Q: What does rev-vdW-DF2 give for N2H4* dissociation to NH2NH* + H* on Br/Mo(321) with 6.3 Br atoms/nm² (A = 1.11 nm²) (remark: this method missed its lab check on clean surfaces' barriers; the barrier may be too high, as the path starts above the reactants' lowest state; any barrier to entering the layer is left out)?
A: The Ea,app (from the gas-phase reactant) is -0.84 eV.

Task: estimate the rev-vdW-DF2 result for the splitting of surface-bound H₂O₂ into 2 surface-bound OH fragments on iridium(111) with a pre-existing chlorine coverage of 7.8 atoms per nm² (in-plane cell area 1.03 nm²) (remark: this method missed its lab check on clean surfaces' barriers; the saddle has no imaginary mode on a rigid slab; the layer rearranges into a higher form than its reference, and a lower one may exist; the search may have missed a lower arrangement of the layer; any barrier to entering the layer is left out; the saddle is mainly another motion than the bond's breaking).
Answer: Ea,app (from the gas-phase reactant) -0.41 eV